Calculated properties

Calculations on HfTaPb5Te (P4/nmm, tetragonal) with r2SCAN+rVV10 yield a density of 11.40 g/cm³, an energy above competing phases of 127 meV/atom, a cohesive energy of 4.21 eV/atom and a states at Fermi level of 0.51 per eV per atom. Calculations on K4PtH6 (R-3m, rhombohedral) with DFT-r2SCAN yield a density of 2.09 g/cm³, a cohesive energy of 2.45 eV/atom and a states at Fermi level of 0.173 per eV per atom. With DFT-r2SCAN, we obtain for LaAuAl3 (I4mm, tetragonal) a density of 6.63 g/cm³ and a states at Fermi level of 0.24 per eV per atom. With r2SCAN+rVV10, we obtain for K3Be2F7 (P-421m) (no spin) a density of 2.28 g/cm³ and a cohesive energy of 4.72 eV/atom. Calculations on K2TeI2Cl4 (I4/m, tetragonal) with DFT-r2SCAN yield a density of 3.17 g/cm³, an energy above competing phases of 17 meV/atom and a cohesive energy of 2.54 eV/atom. With DFT-r2SCAN, we obtain for TiTcB4 (Immm, orthorhombic) a density of 6.19 g/cm³, an energy above competing phases of 166 meV/atom, a cohesive energy of 6.56 eV/atom and a states at Fermi level of 0.28 per eV per atom. Calculations on RbAgCdAs4 (I-4m2, tetragonal) with r2SCAN+rVV10 yield a density of 5.24 g/cm³, an energy above competing phases of 145 meV/atom, a cohesive energy of 2.64 eV/atom and a states at Fermi level of 0.28 per eV per atom. With DFT-r2SCAN, we obtain for PtGeP (P2_1/c, monoclinic) a density of 9.70 g/cm³, an energy above competing phases of 36 meV/atom and a cohesive energy of 4.85 eV/atom. With DFT-r2SCAN, we obtain for LiAgGa2 (Fm-3m, cubic) a density of 6.57 g/cm³ and a states at Fermi level of 0.27 per eV per atom. Calculations on MgZr2N3 (C2/m, monoclinic) with DFT-PBEsol yield a density of 6.03 g/cm³ and a states at Fermi level of 0.22 per eV per atom. Calculations on Pb3Bi2O3 (P2_1/m, monoclinic) with r2SCAN+rVV10 yield a density of 9.10 g/cm³, an energy above competing phases of 70 meV/atom, a cohesive energy of 3.72 eV/atom and a states at Fermi level of 0.01 per eV per atom. With rev-vdW-DF2, we obtain for MgBeBr4 (Cmcm, orthorhombic) a density of 3.90 g/cm³ and an energy above competing phases of 62 meV/atom.